First-principles data

reaction OH* → H* + O* on Al-terminated D023-ZrAl3(110) by rev-vdW-DF2 -> O–H distance in the transition state, breaking bond 1.35 Å, imaginary frequency of the transition state (magnitude, rigid slab) 1403 cm⁻¹, net Bader charge on the adsorbate in the activated complex -1.49 e, ZPE(TS) − ZPE(reactant state) -0.18 eV
dissociation of adsorbed CH3CH(CH3)OH into adsorbed CH3CH(CH3)O and H on the Ir(111) surface precovered with 1.9 MeCp ligands per nm², 1.61 nm² cell by rev-vdW-DF2 -> O–H distance in the transition state, breaking bond 1.43 Å, imaginary frequency of the transition state (magnitude, rigid slab) 900 cm⁻¹, net Bader charge on the adsorbate in the activated complex -0.25 e, ZPE(TS) − ZPE(reactant state) -0.18 eV
H2O + I → HI + OH reaction with all species adsorbed on Co/Si-terminated CoSi2(110) by rev-vdW-DF2 -> O–H distance in the transition state, breaking bond 1.87 Å, H-I bond length in the transition state (forming bond) 1.67 Å, imaginary frequency of the transition state (magnitude, rigid slab) 77 cm⁻¹, net Bader charge on the adsorbate in the activated complex -0.66 e, ZPE(TS) − ZPE(reactant state) -0.14 eV